DFT results

r2SCAN+D3(BJ)-ATM+SOC predicts that selenium on the antimony site in Al6PAs4Sb in Pm (on 1 of 4 sublattice sites) (remark: doubtful: it includes the strain energy of another functional's geometry) has a substitution energy of -0.64 eV.

PBEsol predicts that the neutral magnesium vacancy (next to 2 Au, 5 La, 4 Mg and 1 Pd) in Mg4La2PdAu in Amm2 (relative to the pure elements, supercell of 32 atoms) has a formation enthalpy of 1.56 eV.

PET-MAD-S 1.6 (machine-learned potential) gives Ag4C4N4TeS3 in Pm a formation energy per atom of 0.22 eV/atom.

PBEsol gives Ti2V2C3 in C2/m a θD^el of 817.8 K.

PBEsol+DMFT predicts that the (100) facet of orthorhombic gersdorffite (NiAsS) (8.4 Å thick layer) has a largest long-lived d-shell local moment in the paramagnetic state of 0.271 μ_B, a max. d-shell μ_inst of 1.066 μ_B and a m*/m_band of 1.381.

HISS predicts that the (010) Ti2RuCoSi2 surface in Pmn2_1 (12.2 Å thick layer) has a work function φ of 4.95 eV.

PBEsol gives Hf2NiSi2 in P4/mbm a density of states N(E) averaged over approximately EF ± 0.4 eV of 0.393 states/eV per atom.

PBEsol predicts that CuNi3V4O14 in P1 (remark: doubtful) has a longitudinal sound speed in the polycrystalline material of 5.936 km/s, a speed of sound (shear waves, polycrystal) of 2.828 km/s and a θD^el of 404.0 K.